hydrogen-terminated silicon (110) surface with one H on each topmost atom, recoil ejection of H from the surface, 1.25 nm² slab at 0 K, outermost H with 1 bond to substrate Si, launched at 3.803 eV along the outward normal, single run; r²SCAN molecular dynamics; greatest force pulling the H back: 2.75 eV/Å; rise of the H at the greatest force: 0.62 Å; angle of its flight from the normal (as the H comes clear): 38 degrees; kinetic energy of its lateral motion (as the H comes clear): 0.13 eV; kinetic energy of the slab (as the H comes clear): 0.04 eV; largest displacement in the slab (as the H comes clear): 0.08 Å
(0001)-oriented ruthenium with 4.0 × 10¹⁴ hydrogen atoms/cm² added to its bare surface, recoil ejection of H from the surface, 0.76 nm² slab at 0 K, outermost H with 3 bonds to substrate Ru, launched at 3.101 eV along the outward normal, single run; r²SCAN molecular dynamics; greatest force pulling the H back: 2.06 eV/Å; rise of the H at the greatest force: 0.89 Å; angle of its flight from the normal (as the H comes clear): 2 degrees; kinetic energy of its lateral motion (as the H comes clear): 0.00 eV; kinetic energy of the slab (as the H comes clear): 0.01 eV; largest displacement in the slab (as the H comes clear): 0.01 Å